First-principles data

## w-AlN, B–B complex (BAl–BAl)
r2SCAN meta-GGA results
complex binding energy (positive means attraction) for B_Al[0] + B_Al[1+] → (B_Al-B_Al)[1+]: 0.69 eV
complex binding energy (positive means attraction) for B_Al[0] + B_Al[0] → (B_Al-B_Al)[0]: -0.09 eV

## B1 MgO, Al–Na complex (AlMg–NaMg)
HSE06 hybrid DFT results
complex binding energy (positive means attraction) for Al_Mg[1+] + Na_Mg[1−] → (Al_Mg-Na_Mg)[0]: 0.41 eV

## 4H-SiC (P63mc), As on Si's site next to P on Si's site
HSE06 hybrid DFT results
complex binding energy (positive means attraction) for As_Si[1+] + P_Si[1+] → (As_Si-P_Si)[2+]: -0.46 eV
complex binding energy (positive means attraction) for As_Si[1+] + P_Si[1+] + 2 e⁻ → (As_Si-P_Si)[0]: 0.19 eV

## α-quartz SiO2 (P3221), Al on Si's site next to interstitial Li
HSE06 hybrid DFT results
complex binding energy (positive means attraction) for p-type limit, EF = Ev: 0.14 eV
complex binding energy (positive means attraction) for EF = Ev + Eg/2: 1.36 eV
complex binding energy (positive means attraction) for neutral pair from neutral constituents: 7.47 eV